Simulation summary

Task: estimate the RPBE result for a (001)-oriented surface of VNi5 (space group P2/m, No. 10).
Answer: DFT-RPBE adsorption energy E_ads of O 0.27 eV, CO adsorption energy (RPBE) -1.39 eV and DFT-RPBE adsorption energy of atomic oxygen minus that of CO 1.67 eV

Task: estimate the r²SCAN+rVV10 result for a (101)-oriented surface of RuOs2Te6 (space group Pbca, No. 61).
Answer: surface energy γ 1.50 J/m²

Task: estimate the DFT-r2SCAN result for Sm3TaN4 (space group C2/c, No. 15) (remark: 4f moments left out).
Answer: total magnetic moment per atom 0.00 μB/atom

Task: estimate the DFT-r2SCAN result for monoclinic NiP2 (space group C2/c, No. 15).
Answer: calculated lowest direct bandgap 0.54 eV
Experiment gives NiP2 (C2/c) an optical gap of 0.73 eV (300 K, direct).

Q: What does r²SCAN+U give for Mg4V2O9 (space group Ibam, No. 72)?
A: The total magnetic moment per atom is 0.00 μB/atom.

Q: What does r²SCAN+U give for a (11-23)-oriented surface of corundum (Al2O3)?
A: The surface energy γ is 2.16 J/m².
Measurements on Al2O3 (R-3c) find a mean surface energy of 1 J/m² (from equilibrium with liquid nickel, sessile drop).

Q: What does DFT-r2SCAN give for Mn4VN5 (space group I4/m, No. 87)?
A: The E_form is -0.70 eV/atom.

Q: What does DFT-HSE06 give for Cd15Ga16GeO16N16 (space group P1, No. 1)?
A: The calculated band-gap energy (incl. SOC) is 1.21 eV, the density ρ is 6.50 g/cc and the energy relative to the most stable decomposition products is 138 meV/atom.

Task: estimate the DFT-PBEsol result for ThMg34B70 (space group P6/m).
Answer: density ρ 2.98 g/cc, energy relative to the most stable decomposition products 25 meV/atom and electronic density of states at the Fermi level N(EF) 0.23 per eV per atom

Q: What does r²SCAN+rVV10 give for La2InO2 (space group I4/mmm, No. 139)?
A: The total magnetic moment per atom is 0.00 μB/atom.

Q: What does DFT-r2SCAN give for Bi2Cd3I12 (space group P-31m, No. 162)?
A: The shear elastic modulus is 5 GPa and the modulus of elasticity in tension is 13 GPa.

Q: What does r²SCAN+U give for K2MoSi3O9 (space group P-1, No. 2)?
A: The calculated band gap is 1.69 eV.

Task: estimate the DFT-HSE06 result for Sc3AsSe3 (space group I4132, No. 214).
Answer: calculated band gap 0.60 eV

Task: estimate the DFT-HSE06 result for Na2ZrSe3 (space group C2/m, No. 12).
Answer: calculated band gap 2.15 eV

Task: estimate the DFT-HSE06 result for InAlAs2 (space group Pna21, No. 33).
Answer: calculated lowest direct bandgap 1.60 eV, calculated band-gap energy (incl. SOC) 1.49 eV, density ρ 4.75 g/cc and energy relative to the most stable decomposition products 7 meV/atom

Q: What does the study of adsorption in the RPA (on RPBE's orbitals and structures) give for a (112)-oriented surface of SrPd2Si2 (space group I4/mmm, No. 139) (sites: 2)?
A: The ΔE_RPA (top − best non-top site) for H adsorption is -0.61 eV.

Q: What does DFT-r2SCAN give for Ti3W10C13 (space group R-3m, No. 166) (species: O2)?
A: The energy released on O2 uptake is 7.89 eV per molecule and the first-step gravimetric O2 capacity is 4.5 %.

Task: estimate the DFT-r2SCAN result for Mg15ZnS16 (space group P-42m).
Answer: bulk modulus B 61 GPa

Task: estimate the DFT-r2SCAN result for GdSn2TaV8O28 (space group P-1, No. 2).
Answer: E_form -2.56 eV/atom

Task: estimate the DFT-r2SCAN result for RbHf8N9 (space group P-3m1, No. 164).
Answer: density ρ 12.08 g/cc, energy relative to the most stable decomposition products 34 meV/atom, cohesion energy 7.03 eV/atom and electronic density of states at the Fermi level N(EF) 0.21 per eV per atom

Q: What does DFT-r2SCAN give for NbPt (space group Pmmn, No. 59)?
A: The average volume per atom is 16.2 Å³ per atom.

Q: What does DFT-PBEsol give for the H interstitial in Ta3CrC4 (space group Pm-3m, No. 221)?
A: The Eb of one added H atom is -1.51 eV, the lattice volume expansion due to a single hydrogen interstitial is 2.9 Å³ and the H-induced change in net cell magnetic moment (one atom added) is -0.02 μB.

Q: What does DFT-r2SCAN give for BaSc8As2Se8 (space group P2/m, No. 10)?
A: The density ρ is 4.75 g/cc, the energy relative to the most stable decomposition products is 35 meV/atom, the cohesion energy is 5.06 eV/atom and the electronic density of states at the Fermi level N(EF) is 0.39 per eV per atom.

Task: estimate the r²SCAN+rVV10 result for a (001)-oriented surface of RbMnAs (space group P4/nmm, No. 129).
Answer: valence band maximum below the vacuum level 1.42 eV

Q: What does DFT-r2SCAN give for a (001)-oriented surface of Re2Si3 (space group I4/mmm, No. 139)?
A: The surface energy γ is 1.71 J/m².

Task: estimate the DFT-r2SCAN result for the (102) surface of NiPd5 (space group P4/nmm).
Answer: vacuum work function 4.77 eV

Task: estimate the r²SCAN+D4 result for Te3SO12 (space group P21, No. 4).
Answer: density ρ 5.27 g/cc and energy relative to the most stable decomposition products 26 meV/atom

Q: What does DFT-r2SCAN give for the (013) surface of Ta3NbAs4 (space group Pmm2)?
A: The surface energy γ is 1.89 J/m².

Task: estimate the DFT-r2SCAN result for Hf4GaSn2N2 (space group P-6m2).
Answer: density ρ 11.28 g/cc, cohesion energy 5.91 eV/atom and electronic density of states at the Fermi level N(EF) 0.362 per eV per atom

Task: estimate the DFT-HSE06 result for HgGa2S3Br2 (space group Amm2, No. 38).
Answer: calculated band gap 2.49 eV

Task: estimate the the study of doping limits (r²SCAN+rVV10, against HSE06's band edges) result for Ba11Sb4Te5 (space group Cc, No. 9).
Answer: p-type Fermi level limit above Ev 0.67 eV

Task: estimate the r²SCAN+rVV10 result for a (010)-oriented surface of Hf2GaGe2Te (space group Cmcm, No. 63).
Answer: surface energy γ 0.35 J/m²